First-principles data

(111) face of silicon with every top atom singly terminated by hydrogen and a subsequent HF loading of 2.6 nm⁻², recoil ejection of Si2HF3 from the surface, kick along the outward normal to the group Si2HF3 as a whole, which has 2 Si-Si bonds to the surface and whose Si lies 2.96 Å below the highest atom, 1.15 nm² cell at 0 K, one trajectory after a recoil of 15.97 eV by r²SCAN molecular dynamics → Si<sub>2</sub>HF<sub>3</sub> center-of-mass kinetic energy along the surface normal at 80.8 fs 7.69 eV